Computed values

amorphous InGaZnO4 of low density (5.24 g/cm³), Zn atom (bonded to 4 O; to 3 O without the defect; 2.74 Å from the defect) at interstitial H (charge +1; as a hydroxyl; nearest metals In at 2.6 Å, In at 2.7 Å, In at 2.7 Å, Zn at 2.7 Å and Zn at 3.6 Å); LAK on r²SCAN geometries (remark: such values missed their lab check; a learned potential made the glass); C_Q(⁶⁷Zn) 42.5 MHz